compound; case; method; remark; static electronic polarizability (α_xx + α_yy + α_zz)/3 [Å^3]
gaseous TeS2; name: tellurium disulfide; ωB97M-V without VV10//ωB97X-D3(BJ); not checked against measurements; 13.3
gaseous SnCl4(NMe3); name: tetrachloro(trimethylamine)tin; ωB97M-V without VV10//ωB97X-D3(BJ); not checked against measurements; 20.8